Q: What does rev-vdW-DF2 give for the elementary step CH$_{2}$C(O)CCHC* + * → CHC(O)CCHC* + H* on Ir(100) (remark: this method missed its lab check)?
A: The activation barrier relative to the adsorbed reactant is 0.37 eV.

Task: estimate the rev-vdW-DF2 result for CH3* + SiCl* formation from SiClCH3* on the (210) plane of HfSi with a terminating Si layer (unit cell edges b < c < a) (remark: this method missed its lab check).
Answer: activation barrier relative to the adsorbed reactant 1.22 eV

Q: What does rev-vdW-DF2 give for the reaction Rh(CH2CHCHCH2)(Cp)* → Rh(CH2CHCCH2)(Cp)* + H* on Rh(111) precovered with 7.6 CO per nm² (1.57 nm² cell) (remark: this method missed its lab check on clean surfaces' barriers; an adsorbate's ring lies on the surface, and has nearly left its metal)?
A: The activation barrier relative to the adsorbed reactant is 1.32 eV.

Q: What does r2SCAN+rVV10//rev-vdW-DF2 give for the reaction SiH2Cl2* → SiHCl2* + H* on Si-terminated tetragonal WSi2(112) precovered with 14.5 Si per nm² (1.24 nm² cell) (remark: the same calculation in rev-vdW-DF2 missed its lab check on clean surfaces' barriers; the surface itself rearranges; the layer rearranges into a lower form than its reference; an adsorbed state may be short-lived; the search may have missed a lower arrangement of the layer)?
A: The activation barrier relative to the adsorbed reactant is 0.37 eV.

Q: What does RPBE//rev-vdW-DF2 give for the reaction Hf(NH)I* → HfI* + NH* on Hf/N-terminated HfN(100) (remark: the saddle is mainly another motion than the bond's breaking)?
A: The activation barrier relative to the adsorbed reactant is 2.58 eV.

Task: estimate the r2SCAN+rVV10//rev-vdW-DF2 result for the surface reaction SiCl$_{3}$F_ads → SiCl$_{2}$F_ads + Cl_ads on Ti$_{5}$Si$_{3}$(0001), Si/Ti termination (remark: the same calculation in rev-vdW-DF2 missed its lab check; run without spin, with rev-vdW-DF2's change with spin added; the program warned about an electronic state; the barrier may be too low, as DFT didn't follow the whole path).
Answer: activation barrier relative to the adsorbed reactant 0.02 eV and apparent activation barrier, referenced to the gas-phase reactant -2.37 eV

Task: estimate the RPBE//rev-vdW-DF2 result for Ta(CH$_{3}$)(NH)Cl(ads) → Ta(CH$_{3}$)(NH)(ads) + Cl(ads) on ε-TaN(10$\bar{1}$1) (N termination) (remark: an earlier saddle may be higher).
Answer: activation barrier relative to the adsorbed reactant 1.00 eV

Task: estimate the r2SCAN+rVV10//rev-vdW-DF2 result for the reaction N(CH3)2* → CH3NCH2* + H* on Mo/Si-terminated tetragonal MoSi2(110) (remark: the same calculation in rev-vdW-DF2 missed its lab check).
Answer: activation barrier relative to the adsorbed reactant 0.98 eV

Q: What does optB88-vdW//rev-vdW-DF2 give for the reaction Mo((CH3)3CN)2(N(CH3)2)2* → Mo((CH3)3CN)(N(CH3)2)2* + (CH3)3CN* on Mo(321) precovered with 3.0 N(CH3)2 per nm² (1.67 nm² cell) (remark: the same calculation in rev-vdW-DF2 missed its lab check on clean surfaces' barriers; the program warned about an electronic state; an adsorbed state may be short-lived; the saddle has no imaginary mode on a rigid slab)?
A: The activation barrier relative to the adsorbed reactant is 1.65 eV.

Task: estimate the RPBE//rev-vdW-DF2 result for the reaction Si2Cl6* → 2 SiCl3* on Si-terminated IrSi(011) (axes b < a < c) precovered with 5.1 F per nm² (1.57 nm² cell) (remark: only an estimate, as no saddle converged; the reactant is unbound in this method, so this means little).
Answer: activation barrier relative to the adsorbed reactant 2.99 eV

Task: estimate the rev-vdW-DF2 result for the reaction cyclo[CCCHCHCH]* → CCHCHCHC* on Al-terminated D023-ZrAl3(110) (remark: this method missed its lab check).
Answer: activation barrier relative to the adsorbed reactant 0.98 eV

Task: estimate the r2SCAN+rVV10//rev-vdW-DF2 result for the reaction Co(EtCp)2* → Co(EtCp)* + (EtCp)* on Co(0001) (remark: the same calculation in rev-vdW-DF2 missed its lab check; its magnetic state may differ from rev-vdW-DF2's; the path may rise further; only an estimate, as no saddle converged).
Answer: activation barrier relative to the adsorbed reactant 1.43 eV and apparent activation barrier, referenced to the gas-phase reactant -0.41 eV

Q: What does RPBE//rev-vdW-DF2 give for the reaction HI* → H* + I* on Ru(0001) precovered with 6.9 Cl per nm² (1.02 nm² cell) (remark: the reactant is unbound in this method, so this means little)?
A: The activation barrier relative to the adsorbed reactant is 0.25 eV.

Task: estimate the RPBE//rev-vdW-DF2 result for the reaction tmeda* → CH3N(CH3)CH2CH2* + N(CH3)2* on Al-terminated Ni2Al3(10-11) (tmeda: tetramethylethylenediamine).
Answer: activation barrier relative to the adsorbed reactant 1.10 eV and apparent activation barrier, referenced to the gas-phase reactant 0.92 eV

Q: What does optB88-vdW//rev-vdW-DF2 give for Ti(CH$_{3}$)Cl(ads) → Ti(CH$_{3}$)(ads) + Cl(ads) on C54-TiSi$_{2}$(131) (Si/Ti termination, a < b < c) (remark: the same calculation in rev-vdW-DF2 missed its lab check)?
A: The activation barrier relative to the adsorbed reactant is 1.29 eV.

Q: What does rev-vdW-DF2 give for the reaction SiH3N(CH3)2* → N(CH3)2* + SiH3* on Si-terminated CoSi2(111) precovered with 3.6 N(CH3)2 per nm² (1.12 nm² cell) (remark: this method missed its lab check on clean surfaces' barriers; the barrier may be too high, as the path starts above the reactants' lowest state; the layer rearranges into a higher form than its reference, and a lower one may exist; the path may rise further; a lower path may have been missed; only an estimate, as no saddle converged)?
A: The activation barrier relative to the adsorbed reactant is 1.72 eV and the apparent activation barrier, referenced to the gas-phase reactant is 1.28 eV.

Task: estimate the rev-vdW-DF2 result for the elementary step *CH$_{3}$CH(CH$_{2}$)NCHCH → *CH$_{3}$C(CH$_{2}$)NCHCH + *H on the Ni/Si-terminated (010) facet of NiSi in the cell setting with b < a < c (remark: this method missed its lab check).
Answer: activation barrier relative to the adsorbed reactant 0.86 eV

Q: What does optB88-vdW//rev-vdW-DF2 give for CH$_{3}$O* → CH$_{3}$* + O* on the Si-terminated Mo$_{5}$Si$_{3}$(110) surface (remark: the same calculation in rev-vdW-DF2 missed its lab check)?
A: The activation barrier relative to the adsorbed reactant is 1.27 eV.

Q: What does RPBE//rev-vdW-DF2 give for SiH$_{2}$Cl$_{2}$* → SiH$_{2}$Cl* + Cl* on Ru/Si-terminated CsCl-type RuSi(110) with 7.2 Cl/nm² preadsorbed (0.97 nm² cell) (remark: the layer rearranges into a higher form than its reference, and a lower one may exist; the saddle has no imaginary mode on a rigid slab; the surface itself rearranges; the saddle is mainly another motion than the bond's breaking; the reactant is unbound in this method, so this means little)?
A: The activation barrier relative to the adsorbed reactant is 0.82 eV.

Task: estimate the r2SCAN+rVV10//rev-vdW-DF2 result for the reaction CCHCHCHCHC* → CCHCHCHCC* + H* on Pt(111) (remark: the same calculation in rev-vdW-DF2 missed its lab check).
Answer: activation barrier relative to the adsorbed reactant 1.24 eV

Task: estimate the optB88-vdW//rev-vdW-DF2 result for Cl loss from TiCl$_{4}$* to give TiCl$_{3}$* and Cl* on the Al-terminated (110) facet of Al$_{3}$Ti already carrying 17.9 Ti adatoms per nm² (1.4 nm² cell) (remark: the same calculation in rev-vdW-DF2 missed its lab check on clean surfaces' barriers; the surface itself rearranges; the program warned about an electronic state; it may split as it lands).
Answer: activation barrier relative to the adsorbed reactant 0.02 eV

Q: What does optB88-vdW//rev-vdW-DF2 give for the reaction C2H4* → 2 CH2* on Al/Ru-terminated RuAl(110) (remark: the same calculation in rev-vdW-DF2 missed its lab check)?
A: The activation barrier relative to the adsorbed reactant is 1.29 eV and the apparent activation barrier, referenced to the gas-phase reactant is 0.03 eV.

Task: estimate the r2SCAN+rVV10//rev-vdW-DF2 result for the elementary step Si(CH$_{3}$)$_{2}$(CHCH$_{2}$)* → Si(CH$_{3}$)$_{2}$* + CH$_{2}$CH* over Al/Cu-terminated CuAl$_{2}$(101) (θ phase) (remark: the same calculation in rev-vdW-DF2 missed its lab check).
Answer: activation barrier relative to the adsorbed reactant 0.30 eV

Task: estimate the optB88-vdW//rev-vdW-DF2 result for the reaction SiH3Cl* → SiH3* + Cl* on Co/Si-terminated CoSi(100) precovered with 3.2 Me-amd per nm² (1.56 nm² cell, Me-amd: N,N'-dimethylacetamidinate) (remark: the same calculation in rev-vdW-DF2 missed its lab check on clean surfaces' barriers; the surface itself rearranges; the layer rearranges into a higher form than its reference, and a lower one may exist; it may split as it lands; the layer has a lower arrangement that the search missed).
Answer: activation barrier relative to the adsorbed reactant 0.70 eV

Task: estimate the RPBE//rev-vdW-DF2 result for Br elimination from adsorbed SiBrCl$_{3}$ to adsorbed SiCl$_{3}$ on Si-terminated ZrSi$_{2}$(021) (lattice axes c < a < b) (remark: DFT didn't follow the whole path; the reactant is unbound in this method, so this means little).
Answer: activation barrier relative to the adsorbed reactant 0.62 eV

Task: estimate the rev-vdW-DF2 result for the reaction Ni(PF3)* → Ni* + PF3* on Ni-terminated δ-Ni2Si(100) (axes b < a < c) precovered with 8.6 SiCl per nm² (1.05 nm² cell) (remark: this method missed its lab check on clean surfaces' barriers; the layer rearranges into a higher form than its reference, and a lower one may exist; the layer has a lower arrangement that the search missed).
Answer: activation barrier relative to the adsorbed reactant 0.31 eV

Q: What does rev-vdW-DF2 give for the reaction ScCp3* → ScCp2* + (Cp)* on Al/Sc-terminated Al3Sc(111) precovered with 2.5 CH3CH(CH2)CH3 per nm² (2.03 nm² cell) (remark: this method missed its lab check on clean surfaces' barriers; the barrier may be too high, as the path starts above the reactants' lowest state; only an estimate, as no saddle converged)?
A: The activation barrier relative to the adsorbed reactant is 0.66 eV.

Task: estimate the rev-vdW-DF2 result for the reaction CH2CHCH2* → CH2CHCH* + H* on Al/Rh-terminated RhAl(110) precovered with 4.0 Al(CH3) per nm² (1.01 nm² cell) (remark: this method missed its lab check on clean surfaces' barriers).
Answer: activation barrier relative to the adsorbed reactant 1.13 eV, reverse reaction barrier with respect to separately adsorbed products 0.56 eV and transition-state energy relative to that on the clean surface, both referenced to the gas phase 0.27 eV

Q: What does r2SCAN+rVV10//rev-vdW-DF2 give for the reaction H2* → 2 H* on Si-terminated PtSi(011) (axes b < a < c) precovered with 5.1 CH3 per nm² (1.58 nm² cell) (remark: the same calculation in rev-vdW-DF2 missed its lab check on clean surfaces' barriers)?
A: The activation barrier relative to the adsorbed reactant is 0.71 eV, the reverse reaction barrier with respect to separately adsorbed products is 0.70 eV, the apparent activation barrier, referenced to the gas-phase reactant is 0.68 eV and the transition-state energy relative to that on the clean surface, both referenced to the gas phase is 0.41 eV.

Q: What does r2SCAN+rVV10//rev-vdW-DF2 give for SiCl$_{4}$* dissociation to SiCl$_{3}$* + Cl* on the (10$\bar{1}$2) face of Si-terminated NbSi$_{2}$ carrying 3.9 CH$_{3}$O per nm² (1.53 nm² cell) (remark: the same calculation in rev-vdW-DF2 missed its lab check on clean surfaces' barriers)?
A: The activation barrier relative to the adsorbed reactant is 0.52 eV, the apparent activation barrier, referenced to the gas-phase reactant is 0.10 eV and the transition-state energy relative to that on the clean surface, both referenced to the gas phase is -0.02 eV.

Q: What does RPBE//rev-vdW-DF2 give for the reaction MoH2Cp2* → MoHCp2* + H* on Mo/N-terminated β-Mo2N(001) (remark: an adsorbate's ring lies on the surface, and has nearly left its metal; it probably has a faster way to split)?
A: The activation barrier relative to the adsorbed reactant is 0.52 eV.